Simulation summary

BaMg5P4 [P-3m1], +2.25% uniaxial strain along [1-100] by PBEsol -> lowest optical phonon at the zone centre (negative if imaginary) 72.12 cm⁻¹, mean electronic relative permittivity 9.195, long-wavelength refractive index (mean over directions) 3.032
HfZrO4 (hafnium zirconate) [Pc], +1% (001) biaxial strain by r2SCAN -> energy relative to the unstrained cell 3.173 meV/atom, mean in-plane stress, positive in tension 4.497 GPa
C2TaV2 [R-3m] by vdW-DF3-opt1 -> formation energy -0.6 eV/atom
Mn3Si (trimanganese silicide) [P4/mmm] by PBEsol (remark: doubtful: the cells may differ in a second way, such as a distortion that only some of them made, so their differences needn't come from the stated change) -> highest zone-centre vibration of the computed cell 396.5 cm⁻¹
GeSe2 (germanium(IV) selenide) [I-42d] by PBEsol -> lowest optical phonon at the zone centre (negative if imaginary) 46.59 cm⁻¹, mean electronic relative permittivity 8.171, long-wavelength refractive index (mean over directions) 2.859, birefringence (extraordinary less ordinary index) 0.098; vs experiment: GeSe2 (phase not stated): refractive index 2.83 (at 589 nm, middle principal value)
Al5AsGaN5 [Cm] by PET-OMAD-S (machine-learned potential) -> shear modulus (Hill average) 87.43 GPa, Young's modulus (Hill average) 220.9 GPa, Poisson's ratio (Hill average) 0.263, Vickers hardness (empirical estimate) 13.20 GPa, longitudinal speed of sound in a polycrystal 8.246 km/s, transverse speed of sound in a polycrystal 4.675 km/s
CuInSnTe3Se [P1] by HSE06 -> calculated smallest direct gap 1.147 eV
ClFRb [I4/mmm] by r2SCAN (remark: without LO-TO splitting) -> highest zone-center phonon frequency 425 cm-1
CaS3Sn2 [I4/mmm] by PBEsol -> shear modulus (Hill average) 32.40 GPa, Young's modulus (Hill average) 82.58 GPa, elastic constant C11 108.1 GPa, elastic constant C12 58.75 GPa, elastic constant C13 18.00 GPa, elastic constant C33 143.6 GPa
Hg4Se3Te [R3m], in the unit cell of Cd4Se3Te by PBEsol -> calculated band gap 0.0 eV
O6Sc2Sr3 [I4/mmm] by SevenNet-0 (machine-learned potential) -> shear modulus (Hill average) 47.11 GPa, Young's modulus (Hill average) 122.6 GPa, elastic constant C11 147.6 GPa, elastic constant C12 102.4 GPa, elastic constant C13 60.45 GPa, elastic constant C33 184.1 GPa
Co8Pd [I4/mmm] by optB88-vdW -> net magnetic moment 1.5 μB/atom
Fe3Al [Fm-3m] by SCAN -> volume 12 Å³/atom
SrSnF6 [R-3] by M06-2X -> calculated band gap 11.5 eV
Al2InP3 [I-4m2], under 4 GPa by r2SCAN (remark: without LO-TO splitting) -> highest zone-center phonon frequency 458 cm-1
Al2CuMo5 [P-4m2] by r2SCAN -> lattice constant a 4.876 Å, lattice constant c 5.022 Å, density 8.305 g/cm³, mean distance to the nearest neighbour 2.511 Å